Calculated properties

With HSE06, we obtain for C on Al's site next to Hf on Al's site in alpha-Al2O3 (R-3c) (charge +1, spin 1/2, about C3 symmetry, nucleus: O with 1 C at 1.39 Å and 3 Al at 1.96 to 2.21 Å, 1.39 Å from the atom with the most spin, mean of 3 alike) (remark: this charge is never the stable one) a ¹⁷O A_iso of -36.0 MHz, an anisotropic part b of the ¹⁷O hyperfine interaction (A∥ = a_iso + 2b) of -12.7 MHz, an oxygen-17 quadrupole coupling constant (QCC) of -9.25 MHz, a quadrupolar asymmetry parameter ηQ of 0.23, a spin-up minus spin-down electron count in the atom's Voronoi cell of 0.065 electrons and a net s-electron spin within the atom's projector augmented-wave sphere of 0.004 electrons.
With DD-r²SCAN, we obtain for the Ag_Zr defect in m-zirconia (spin-polarized, total moment 0 μB at charge state +1 and 1 μB at charge state 0) (remark: the same atoms are lower as another defect; the spin is unsure; one charge is never the lowest (negative U); the carrier changes its orbital on the way; one vibration describes it poorly; the host also self-traps holes; from an extrapolated curve; such barriers missed their lab check, and real ones can be far lower) a classical hole trapping barrier from configuration-coordinate potential energy curves, defect charge 0 before capture of 0.33 eV.
Calculations on the ligand transfer O* + SOCl2 → O-SOCl* + Cl*, which hands Cl to a top Ni atom (originally bonded to 5 O) on bare NiO(100) surface (in-plane supercell area: 1.38 nm2) with rev-vdW-DF2//r²SCAN+rVV10 (remark: not checked against measurements; a higher saddle may lie on the way; a surface atom is also pulled from its site; the saddle covers only a later part of the step; the saddle may be that of another motion) yield an activation barrier relative to the adsorbed state of 0.59 eV.
With PBEsol ΔSCF on r²SCAN+rVV10 geometries, we obtain for a surface Ti atom (bonded to 8 Si, and to Cl of the adsorbate; level with the adsorbate-free surface's top heavy atom; one of 3 alike) beside reacted SiMeCl3 (split into CH3Cl2Si (on Si and Ti) and Cl (on Ti)) on bare (001) surface of C54-TiSi2 (areal coverage of 0.64 per square nanometer) (remark: its lab check passed, but had no case like this; the thin slab distorts; the surface is metastable, as it has a lower form; its calibration, in a metal, may not carry over; other products may be lower) a Ti 2p3/2 binding energy (referenced to the Fermi level, calibrated to one measured line) of 453.90 eV.